| formula | symmetry | system | method | remark | γ (relative to bulk and molecular H₂) [J/m²] |
|---|---|---|---|---|---|
| 4H-Ge (0001) | - | 19.7 Å slab, dangling bonds saturated with H | DFT (PBEsol) | - | 0.295 |
| wurtzite SiC (112̄0) | - | 4.6 Å slab, dangling bonds saturated with H | DFT (PBEsol) | - | 0.015 |
| lonsdaleite (C) | P6₃/mmc, no. 194 | (0001) slab, 10.4 Å slab, dangling bonds saturated with H | DFT (PBEsol) | - | -0.979 |
| SnSi3 | P3m1 | (11-20) surface, 8.0 Å film, hydrogen-capped | LAK | doubtful: it includes the strain energy of another functional's geometry | -0.029 |
| SnSi2 | I-4m2 | (100) surface, 4.1 Å film, hydrogen-capped | PET-OMat-S (machine-learned potential) | - | 0.146 |
| Si₃GeSn₂ (100) | Imm2, no. 44 | 4.1 Å slab, dangling bonds saturated with H | DFT (PBE) | doubtful: it includes the strain energy of another functional's geometry | 0.116 |
| Ge₃Si (112̄0) | R3m, no. 160 | 7.9 Å slab, dangling bonds saturated with H | DFT (LDA) | doubtful: it includes the strain energy of another functional's geometry | 0.234 |
| GeSi₇ (010) | Cmm2, no. 35 | 14.2 Å slab, dangling bonds saturated with H | DFT (LDA) | doubtful: it includes the strain energy of another functional's geometry | 0.247 |
| Si2GeSn | P3m1 | (11-20) surface, 4.1 Å film, hydrogen-capped | DFT (LDA) | doubtful: it includes the strain energy of another functional's geometry | 0.084 |
| zinc-blende SiGe | F-43m | (110) surface, 9.8 Å film, hydrogen-capped | PW91 | doubtful: it includes the strain energy of another functional's geometry | 0.206 |
| SnGe | P-3m1 | (10-10) surface, 7.4 Å film, hydrogen-capped | rev-vdW-DF2 | doubtful: it includes the strain energy of another functional's geometry | 0.392 |
| SnSi₂Ge₃ (010) | Imm2, no. 44 | 6.0 Å slab, dangling bonds saturated with H | DFT (PBEsol) | doubtful: it includes the strain energy of another functional's geometry | 0.251 |
| SnSiGe₂ (100) | Pmn2₁, no. 31 | 6.2 Å slab, dangling bonds saturated with H | MACE-MPA-0 (machine-learned potential) | - | 0.250 |
| Sn₂GeSi (112̄0) | R3m, no. 160 | 8.5 Å slab, dangling bonds saturated with H | AM05 | doubtful: it includes the strain energy of another functional's geometry | 0.052 |
| SnGe₃ (101̄0) | P3̄m1, no. 164 | 7.2 Å slab, dangling bonds saturated with H | DFT (r2SCAN) | - | 0.296 |
| α-Sn (111) | Fd3̄m, no. 227 | 18.8 Å slab, dangling bonds saturated with H | DFT (PBE) | doubtful: it includes the strain energy of another functional's geometry | 0.406 |
| diamond cubic Si (001) | Fd3̄m, no. 227 | 4.1 Å slab, dangling bonds saturated with H | DFT (PBE) | - | 0.463 |